With DFT-r2SCAN, we obtain for orthorhombic La2Ni3Zn (space group Fmmm, #69) a density of electronic states at ε_F of 0.95 per eV per atom.

With DFT-r2SCAN, we obtain for tetragonal VRu3Si2 (space group P4/mmm, #123) a mean Bader charge on vanadium atoms of 1.11 e, a mean Bader charge on ruthenium atoms of -0.87 e and a mean Bader charge on silicon atoms of 0.76 e.

Calculations on tetragonal MgFe2CoC (space group P4/mmm, #123) with DFT-r2SCAN yield a heat of formation of 0.12 eV per atom.

With DFT-r2SCAN, we obtain for monoclinic Pb2CdOsO6 (space group P2_1/c, #14) a V_zz at the Pb nucleus of -12.0 ×10²¹ V/m², a η_Q(Pb) of 0.42, a V_zz at the Cd nucleus of -2.50 ×10²¹ V/m² and a η_Q(Cd) of 0.53.